First-principles data

| compound | case | functional | remark | combined adsorption energy of the two reactant molecules before reaction (negative = exothermic) [eV] |
|---|---|---|---|---|
| hydroxylated α-cristobalite SiO2(101) surface with a single-silanol density of 4.9 OH/nm² | etch step (*O)3Si(OH) + HF(g) + HF(g) → (*O)3SiF + HF(g) + H2O(g) (HF replacing OH, with a second HF as the proton's relay), periodic surface cell, 1.63 nm² in area | HSE06-D3(BJ)//r2SCAN+rVV10 | not checked against measurements | -1.28 |